With rev-vdW-DF2//r2SCAN+rVV10, we obtain for the reaction [C2H3O2]* + MoO2Cl2 → Cl* + [C2H3O2]MoO2Cl* at a full inhibitor layer of acetic acid (bound by AcOH → C2H3O2* + ½ H2; 7.6 per nm²), less one molecule per cell, on bare Ru(0001) slab (1.57 nm² cell) (remark: not checked against measurements) a reaction energy from the separated reactants to the adsorbed products of -0.61 eV.
Calculations on the H-transfer step from adsorbed NH2 to the Mo(321) surface, NH2* → NH* + H* with RPBE//rev-vdW-DF2 (remark: not checked against measurements) yield a ΔE_rxn (species adsorbed separately) of -0.27 eV.